1. Cu2GaAlO4 in P-3m1: DFT-r2SCAN calculated density 5.75 g cm⁻³, E_hull (compound itself excluded from the hull) 10 meV per atom, cohesive energy (E_coh) 5.09 eV atom⁻¹